According to PBEsol, PbSc3S4 (space group Pm-3m, No. 221) (remark: doubtful: the cell and its end members may not have kept one structure) has an energy relative to the composition-weighted average of ScS and PbS in their Fm-3m forms of 214.5 meV atom⁻¹. At the PET-OMAD-S (machine-learned potential) level, PbScS2 (space group P4/mmm, No. 123) shows an energy relative to the composition-weighted average of ScS and PbS in their Fm-3m forms of 251.9 meV atom⁻¹.